formula, symmetry, system, theory, remark, result
4H-silicon carbide, -, "V_Si–O_i center, on the hexagonal site of Si, net spin 1 μB at charge +1 and 0 μB at charge 0", HISS, the same atoms are lower as another defect; the spin is unsure; may be a broken-symmetry spin state; such values missed their lab check, "lattice relaxation energy in charge state +1, starting from the relaxed structure of charge state 0 0.75 eV; SHR in charge state +1, from the geometry of charge state 0 13; energy of the effective phonon mode at charge +1, 1D configuration coordinate for the +1/0 transition 55 meV; lattice relaxation energy in charge state 0, starting from the relaxed structure of charge state +1 1.42 eV; SHR in charge state 0, from the geometry of charge state +1 31; energy of the effective phonon mode at charge 0, 1D configuration coordinate for the +1/0 transition 44 meV"
MgO (magnesium oxide), "Fm-3m, No. 225", "Tc_Mg, net spin 2 μB at charge +3 and 3 μB at charge +2", HSE06, such values missed their lab check, "lattice relaxation energy in charge state +3, starting from the relaxed structure of charge state +2 1.06 eV; SHR in charge state +3, from the geometry of charge state +2 13; energy of the effective phonon mode at charge +3, 1D configuration coordinate for the +3/+2 transition 76 meV; lattice relaxation energy in charge state +2, starting from the relaxed structure of charge state +3 1.13 eV; SHR in charge state +2, from the geometry of charge state +3 14; energy of the effective phonon mode at charge +2, 1D configuration coordinate for the +3/+2 transition 74 meV"
m-hafnium oxide, -, "N_O–N_O center, on the O site with 3 Hf neighbours at a mean 2.08 Å and the O site with 3 Hf neighbours at a mean 2.08 Å, net spin 1 μB at charge +3 and 2 μB at charge +2, in a metastable form at charge +3", HISS, it has rearranged away from the named sites; the spin is unsure; such values missed their lab check, "lattice relaxation energy in charge state +3, starting from the relaxed structure of charge state +2 1.46 eV; SHR in charge state +3, from the geometry of charge state +2 36; energy of the effective phonon mode at charge +3, 1D configuration coordinate for the +3/+2 transition 36 meV; lattice relaxation energy in charge state +2, starting from the relaxed structure of charge state +3 1.51 eV; SHR in charge state +2, from the geometry of charge state +3 37; energy of the effective phonon mode at charge +2, 1D configuration coordinate for the +3/+2 transition 36 meV"
zinc blende indium phosphide, "F-43m, No. 216", "Rh_In, net spin 1 μB at charge +1 and 2 μB at charge 0", HSE06, the spin is unsure; such values missed their lab check, "lattice relaxation energy in charge state +1, starting from the relaxed structure of charge state 0 0.18 eV; SHR in charge state +1, from the geometry of charge state 0 12; energy of the effective phonon mode at charge +1, 1D configuration coordinate for the +1/0 transition 14 meV; lattice relaxation energy in charge state 0, starting from the relaxed structure of charge state +1 0.19 eV; SHR in charge state 0, from the geometry of charge state +1 12; energy of the effective phonon mode at charge 0, 1D configuration coordinate for the +1/0 transition 15 meV"
α-alumina, -, "N_O–V_O center, net spin 0 μB at charge +3 and 1 μB at charge +2, in a metastable form at charge +3", r²SCAN, one charge would lose its carrier to a band; such values missed their lab check, "lattice relaxation energy in charge state +2, starting from the relaxed structure of charge state +3 4.46 eV"
diamond cubic Si, Fd-3m, "Ge on Si's site next to interstitial F, net spin 1 μB at charge 0 and 0 μB at charge -1, in a metastable form at charge -1", HISS, one charge is never the lowest (negative U); it has rearranged away from the named sites; the pair isn't bound at some charges; one charge would lose its carrier to a band; such values missed their lab check, "lattice relaxation energy in charge state 0, starting from the relaxed structure of charge state -1 0.19 eV; SHR in charge state 0, from the geometry of charge state -1 12; energy of the effective phonon mode at charge 0, 1D configuration coordinate for the 0/-1 transition 16 meV; lattice relaxation energy in charge state -1, starting from the relaxed structure of charge state 0 0.11 eV; SHR in charge state -1, from the geometry of charge state 0 7.2; energy of the effective phonon mode at charge -1, 1D configuration coordinate for the 0/-1 transition 16 meV"
wurtzite AlN, P63mc, "Al on N's site, net spin 1 μB at charge -1 and 0 μB at charge -2", HSE06, such values missed their lab check, "lattice relaxation energy in charge state -1, starting from the relaxed structure of charge state -2 0.67 eV; SHR in charge state -1, from the geometry of charge state -2 13; energy of the effective phonon mode at charge -1, 1D configuration coordinate for the -1/-2 transition 43 meV; lattice relaxation energy in charge state -2, starting from the relaxed structure of charge state -1 0.66 eV; SHR in charge state -2, from the geometry of charge state -1 12; energy of the effective phonon mode at charge -2, 1D configuration coordinate for the -1/-2 transition 43 meV"
ceria (CeO2), Fm-3m, "vacancy of O, net spin 0 μB at charge +2 and 1 μB at charge +1", r²SCAN, depends on the cell's size; such values missed their lab check, "lattice relaxation energy in charge state +2, starting from the relaxed structure of charge state +1 0.20 eV; SHR in charge state +2, from the geometry of charge state +1 3.0; energy of the effective phonon mode at charge +2, 1D configuration coordinate for the +2/+1 transition 54 meV; lattice relaxation energy in charge state +1, starting from the relaxed structure of charge state +2 0.20 eV; SHR in charge state +1, from the geometry of charge state +2 2.9; energy of the effective phonon mode at charge +1, 1D configuration coordinate for the +2/+1 transition 47 meV"
zinc-blende GeSi, F-43m, interstitial Au, HSE06, "a lower state may be missing; a less sure level; unreliable, as a larger cell changes the relaxation energy greatly; this method missed its lab check on levels", structural relaxation energy after a defect of charge 0 captures a hole 0.16 eV
baddeleyite (zirconia), -, "As_O, on the O site with 4 Zr neighbours at a mean 2.21 Å, net spin 0 μB at charge +3 and 1 μB at charge +2, in a metastable form at charge +2", HISS, it has rearranged away from the named sites; one charge is never the lowest (negative U); from an extrapolated curve; such values missed their lab check, "lattice relaxation energy in charge state +2, starting from the relaxed structure of charge state +3 0.87 eV; SHR in charge state +2, from the geometry of charge state +3 18"
beta-Ga2O3, C2/m, "S on O's site next to a vacancy of Ga, on the Ga site with 4 O neighbours at a mean 1.84 Å and the O site with 3 Ga neighbours at a mean 1.87 Å, net spin 0 μB at charge +1 and 1 μB at charge 0", DD-r2SCAN, one charge is never the lowest (negative U); the same atoms are lower as another defect; a lower electronic state was found; it has rearranged away from the named sites; such values missed their lab check, "lattice relaxation energy in charge state +1, starting from the relaxed structure of charge state 0 2.89 eV; SHR in charge state +1, from the geometry of charge state 0 40; energy of the effective phonon mode at charge +1, 1D configuration coordinate for the +1/0 transition 71 meV; energy of the effective phonon mode at charge 0, 1D configuration coordinate for the +1/0 transition 39 meV"
InGaZnO4 (IGZO), "P2/m, No. 10", "W_In–F_i center, with its cations ordered, on the In site with 6 O neighbours at a mean 2.19 Å, net spin 0 μB at charge +2 and 1 μB at charge +1, in a metastable form at charge +1", r²SCAN, such values missed their lab check, "lattice relaxation energy in charge state +2, starting from the relaxed structure of charge state +1 0.93 eV; SHR in charge state +2, from the geometry of charge state +1 25; energy of the effective phonon mode at charge +2, 1D configuration coordinate for the +2/+1 transition 31 meV; energy of the effective phonon mode at charge +1, 1D configuration coordinate for the +2/+1 transition 29 meV; emission FWHM at 0 K for hole capture in charge state +1 0.45 eV"
zinc-blende ZnS, F-43m, "Sc on Zn's site, net spin 0 μB at charge +1 and 1 μB at charge 0", DD-r2SCAN, such values missed their lab check, "lattice relaxation energy in charge state +1, starting from the relaxed structure of charge state 0 0.37 eV; SHR in charge state +1, from the geometry of charge state 0 12; energy of the effective phonon mode at charge +1, 1D configuration coordinate for the +1/0 transition 30 meV; lattice relaxation energy in charge state 0, starting from the relaxed structure of charge state +1 0.36 eV; SHR in charge state 0, from the geometry of charge state +1 11; energy of the effective phonon mode at charge 0, 1D configuration coordinate for the +1/0 transition 29 meV"
zircon (ZrSiO4), -, "V_Si, net spin 1 μB at charge -1 and 0 μB at charge -2, in a metastable form at charge -2", HISS, one charge is never the lowest (negative U); such values missed their lab check, "lattice relaxation energy in charge state -1, starting from the relaxed structure of charge state -2 2.40 eV; lattice relaxation energy in charge state -2, starting from the relaxed structure of charge state -1 1.84 eV"
beta-Si3N4, P63/m, "C on Si's site next to Ge on Si's site, net spin 0 μB at charge 0 and 1 μB at charge -1, in a metastable form at charge 0", HISS, from an extrapolated curve; such values missed their lab check, "lattice relaxation energy in charge state -1, starting from the relaxed structure of charge state 0 2.63 eV; SHR in charge state -1, from the geometry of charge state 0 59"
wurtzite GaN, P63mc, "Ca on Ga's site next to Si on Ga's site, net spin 1 μB at charge +1 and 0 μB at charge 0", DD-r2SCAN, from an extrapolated curve; such values missed their lab check, "lattice relaxation energy in charge state +1, starting from the relaxed structure of charge state 0 0.58 eV; SHR in charge state +1, from the geometry of charge state 0 15"
C (carbon), "Fd-3m, No. 227", "Pd_C, net spin 0 μB at charge +2 and 1 μB at charge +1", r²SCAN, such values missed their lab check, "lattice relaxation energy in charge state +2, starting from the relaxed structure of charge state +1 0.24 eV; SHR in charge state +2, from the geometry of charge state +1 6.5; energy of the effective phonon mode at charge +2, 1D configuration coordinate for the +2/+1 transition 37 meV; lattice relaxation energy in charge state +1, starting from the relaxed structure of charge state +2 0.22 eV; SHR in charge state +1, from the geometry of charge state +2 5.9; energy of the effective phonon mode at charge +1, 1D configuration coordinate for the +2/+1 transition 37 meV"
quartz (silica), "P3221, No. 154", "Mg_Si–P_Si center, net spin 0 μB at charge +1 and 1 μB at charge 0, in a metastable form at charge 0", DD-r2SCAN, it has rearranged away from the named sites; a lower electronic state was found; such values missed their lab check, "lattice relaxation energy in charge state +1, starting from the relaxed structure of charge state 0 3.68 eV; lattice relaxation energy in charge state 0, starting from the relaxed structure of charge state +1 6.22 eV"
hafnon (hafnium silicate), -, "Co_Hf, net spin 6 μB at charge +1 and 5 μB at charge 0", r²SCAN, the same atoms are lower as another defect; the spin is unsure; one charge would lose its carrier to a band; depends on the cell's size; from an extrapolated curve; such values missed their lab check, "lattice relaxation energy in charge state +1, starting from the relaxed structure of charge state 0 0.33 eV; SHR in charge state +1, from the geometry of charge state 0 4.0"
ordered Hf0.5Zr0.5O2, "Pc, No. 7", "Rh_Hf, net spin 1 μB at charge -4 and 0 μB at charge -5, in a metastable form at charge -5", HSE06, it has rearranged away from the named sites; one charge is never the lowest (negative U); such values missed their lab check, "lattice relaxation energy in charge state -4, starting from the relaxed structure of charge state -5 1.14 eV; SHR in charge state -4, from the geometry of charge state -5 40; energy of the effective phonon mode at charge -4, 1D configuration coordinate for the -4/-5 transition 23 meV; lattice relaxation energy in charge state -5, starting from the relaxed structure of charge state -4 1.12 eV; SHR in charge state -5, from the geometry of charge state -4 37; energy of the effective phonon mode at charge -5, 1D configuration coordinate for the -4/-5 transition 25 meV"
wurtzite beryllium oxide, -, "V_O, net spin 1 μB at charge -3 and 0 μB at charge -4, in a metastable form at charge -3", r²SCAN, one charge is never the lowest (negative U); the same atoms are lower as another defect; an unsure charge correction; such values missed their lab check, "lattice relaxation energy in charge state -3, starting from the relaxed structure of charge state -4 1.90 eV; lattice relaxation energy in charge state -4, starting from the relaxed structure of charge state -3 1.37 eV"
cubic yttrium oxide, -, "Bi_Y, on the Y site with 6 O neighbours at a mean 2.28 Å, net spin 1 μB at charge -1 and 0 μB at charge -2, in a metastable form at charge -2", r²SCAN, one charge is never the lowest (negative U); such values missed their lab check, "lattice relaxation energy in charge state -1, starting from the relaxed structure of charge state -2 1.20 eV; SHR in charge state -1, from the geometry of charge state -2 72; energy of the effective phonon mode at charge -1, 1D configuration coordinate for the -1/-2 transition 13 meV; lattice relaxation energy in charge state -2, starting from the relaxed structure of charge state -1 1.20 eV; SHR in charge state -2, from the geometry of charge state -1 64; energy of the effective phonon mode at charge -2, 1D configuration coordinate for the -1/-2 transition 15 meV"
zinc blende gallium phosphide, -, "Hf_Ga, net spin 0 μB at charge +1 and 1 μB at charge 0", r²SCAN, such values missed their lab check, "lattice relaxation energy in charge state +1, starting from the relaxed structure of charge state 0 0.08 eV; SHR in charge state +1, from the geometry of charge state 0 3.5; energy of the effective phonon mode at charge +1, 1D configuration coordinate for the +1/0 transition 20 meV; lattice relaxation energy in charge state 0, starting from the relaxed structure of charge state +1 0.08 eV; SHR in charge state 0, from the geometry of charge state +1 3.4; energy of the effective phonon mode at charge 0, 1D configuration coordinate for the +1/0 transition 20 meV"
bixbyite indium oxide, "Ia-3, No. 206", "Cd_In, on the In site with 6 O neighbours at a mean 2.19 Å, net spin 2 μB at charge +1 and 1 μB at charge 0", r²SCAN, the same atoms are lower as another defect; from an extrapolated curve; such values missed their lab check, "lattice relaxation energy in charge state +1, starting from the relaxed structure of charge state 0 0.34 eV; SHR in charge state +1, from the geometry of charge state 0 7.2"
hexagonal La2O3, P-3m1, "C on La's site, net spin 1 μB at charge -2 and 2 μB at charge -3, in a metastable form at charge -3", HISS, it has rearranged away from the named sites; one charge is never the lowest (negative U); the same atoms are lower as another defect; from an extrapolated curve; such values missed their lab check, "lattice relaxation energy in charge state -3, starting from the relaxed structure of charge state -2 0.95 eV; SHR in charge state -3, from the geometry of charge state -2 31"
2H-tungsten diselenide, -, "V_W, net spin 2 μB at charge -2 and 1 μB at charge -3", DD-r2SCAN, the spin is unsure; an unsure charge correction; such values missed their lab check, "lattice relaxation energy in charge state -2, starting from the relaxed structure of charge state -3 0.07 eV; SHR in charge state -2, from the geometry of charge state -3 5.9; energy of the effective phonon mode at charge -2, 1D configuration coordinate for the -2/-3 transition 11 meV; lattice relaxation energy in charge state -3, starting from the relaxed structure of charge state -2 0.05 eV; SHR in charge state -3, from the geometry of charge state -2 4.2; energy of the effective phonon mode at charge -3, 1D configuration coordinate for the -2/-3 transition 11 meV"
zinc blende ZnSe, -, "V_Se, net spin 0 μB at charge +2 and 1 μB at charge +1", HSE06, one charge is never the lowest (negative U); from an extrapolated curve; such values missed their lab check, "lattice relaxation energy in charge state +1, starting from the relaxed structure of charge state +2 0.76 eV"
rhombohedral lanthanum aluminate, -, "Fe_Al, net spin 4 μB at charge +1 and 5 μB at charge 0", HSE06, such values missed their lab check, "lattice relaxation energy in charge state +1, starting from the relaxed structure of charge state 0 1.03 eV; SHR in charge state +1, from the geometry of charge state 0 23; energy of the effective phonon mode at charge +1, 1D configuration coordinate for the +1/0 transition 37 meV; lattice relaxation energy in charge state 0, starting from the relaxed structure of charge state +1 1.32 eV; SHR in charge state 0, from the geometry of charge state +1 29; energy of the effective phonon mode at charge 0, 1D configuration coordinate for the +1/0 transition 40 meV"
C-type scandium oxide, -, "Mg_Sc, on the Sc site with 6 O neighbours at a mean 2.12 Å, net spin 1 μB at charge 0 and 0 μB at charge -1, in a metastable form at charge 0", HSE06, the same atoms are lower as another defect; from an extrapolated curve; such values missed their lab check, "lattice relaxation energy in charge state 0, starting from the relaxed structure of charge state -1 1.10 eV; SHR in charge state 0, from the geometry of charge state -1 24"
antiferrodistortive strontium titanate, -, "Cr_Ti, net spin 1 μB at charge +1 and 2 μB at charge 0", HISS, depends on the cell's size; may include a distortion of the host itself; such values missed their lab check, "lattice relaxation energy in charge state +1, starting from the relaxed structure of charge state 0 1.21 eV; SHR in charge state +1, from the geometry of charge state 0 28; energy of the effective phonon mode at charge +1, 1D configuration coordinate for the +1/0 transition 36 meV; lattice relaxation energy in charge state 0, starting from the relaxed structure of charge state +1 1.38 eV; SHR in charge state 0, from the geometry of charge state +1 34; energy of the effective phonon mode at charge 0, 1D configuration coordinate for the +1/0 transition 35 meV"
zinc blende gallium arsenide, -, "N_As–V_As center, net spin 0 μB at charge +1 and 1 μB at charge 0", HISS, one charge is never the lowest (negative U); such values missed their lab check, "lattice relaxation energy in charge state +1, starting from the relaxed structure of charge state 0 0.56 eV; SHR in charge state +1, from the geometry of charge state 0 35; energy of the effective phonon mode at charge +1, 1D configuration coordinate for the +1/0 transition 16 meV; lattice relaxation energy in charge state 0, starting from the relaxed structure of charge state +1 0.57 eV; SHR in charge state 0, from the geometry of charge state +1 35; energy of the effective phonon mode at charge 0, 1D configuration coordinate for the +1/0 transition 16 meV"
zinc blende cadmium telluride, "F-43m, No. 216", "V_Cd, net spin 0 μB at charge 0 and 1 μB at charge -1", HISS, one charge is never the lowest (negative U); from an extrapolated curve; such values missed their lab check, "lattice relaxation energy in charge state 0, starting from the relaxed structure of charge state -1 1.33 eV"